Simulation summary

| Crystal | Space group | Functional | Largest atomic magnetic moment [μB] | Saturation magnetization [T] |
|---|---|---|---|---|
| PdMoF$_6$ | R$\bar{3}$, rhombohedral | r2SCAN+U | 1.40 | 0.00 |